Calculated properties

crystal & symmetry & case & theory & mean outward NN displacement Δr around the defect [Å] & greatest distance moved by any host atom [Å] \\
\hline
CsNa$_2$Bi & #166 & neutral Na vacancy (V$_{Na}$), calculated in a cell of 32 atoms & r²SCAN & -0.123 & 0.313 \\